When the gas-phase dissociative ionization e⁻ + ZrCp2 → ZrCp + Cp⁺ + 2 e⁻ is calculated with r²SCAN-D4//ωB97X-D3(BJ) (remark: not checked against measurements; a ground state's spin is unsure), the thermochemical threshold at 0 K is 12.81 eV. When the gas-phase dissociative ionization e⁻ + Nb(NtBu)H2 → Nb(NtBu)H + H⁺ + 2 e⁻ is calculated with ωB97M-V//ωB97X-D3(BJ) (remark: not checked against measurements), the thermochemical threshold at 0 K is 16.46 eV. When the reaction Ta(SH)4(g) + e⁻ → Ta(SH)3⁺(g) + SH⁻(g) + e⁻ is calculated with CCSD(T)//ωB97X-D3(BJ) (remark: not checked against measurements), the thermochemical threshold at 0 K is 8.47 eV. We ran B2GP-PLYP-D3(BJ)//ωB97X-D3(BJ) on the gas-phase dissociative ionization e⁻ + Hf(NMe2)(OMe) → Hf(OMe)⁺ + NMe2 + 2 e⁻ (remark: not checked against measurements) and found that its thermochemical threshold at 0 K is 10.02 eV. When the gas-phase dissociative ionization e⁻ + Ta(NtBu)F → TaF + NtBu⁺ (rearranged) + 2 e⁻ is calculated with r²SCAN-D4//ωB97X-D3(BJ) (remark: not checked against measurements), the thermochemical threshold at 0 K is 11.99 eV. When the gas-phase dissociative ionization e⁻ + AlMe2(vinyl) → AlMe(vinyl)⁺ + CH3 + 2 e⁻ is calculated with CCSD(T)//ωB97X-D3(BJ) (remark: not checked against measurements), the thermochemical threshold at 0 K is 9.80 eV. When gas-phase dissociative attachment (e + As(CF3)3 → CF3⁻ + As(CF3)2) is calculated with r²SCAN-D4//ωB97X-D3(BJ) (remark: not checked against measurements), the thermochemical threshold at 0 K is 0.96 eV. When the electron-impact fragmentation of ZrClBr2 gas into the cation ZrClBr⁺ and the atomic anion Br⁻ is calculated with r²SCAN-D4//ωB97X-D3(BJ) (remark: not checked against measurements), the thermochemical threshold at 0 K is 8.45 eV. We ran CCSD(T)//ωB97X-D3(BJ) on the gas-phase dissociative ionization e⁻ + VO(OiPr) → V(OiPr) + O⁺ + 2 e⁻ (remark: not checked against measurements; a large triples correction) and found that its thermochemical threshold at 0 K is 20.22 eV. We ran CCSD(T)//ωB97X-D3(BJ) on the gas-phase dissociative ionization e⁻ + AlMe2(iBu) → AlMe2⁺ + iBu + 2 e⁻ (remark: not checked against measurements) and found that its thermochemical threshold at 0 K is 9.56 eV. We ran PBE0-D3(BJ)//ωB97X-D3(BJ) on the gas-phase dissociative ionization e⁻ + InMe2(OSiMe3) → InMe(OSiMe3) + CH3⁺ + 2 e⁻ (remark: not checked against measurements) and found that its thermochemical threshold at 0 K is 12.53 eV. When the gas-phase dissociative ionization e⁻ + GeMe3F → GeMe2F + CH3⁺ + 2 e⁻ is calculated with r²SCAN-D4//ωB97X-D3(BJ) (remark: not checked against measurements), the thermochemical threshold at 0 K is 13.35 eV.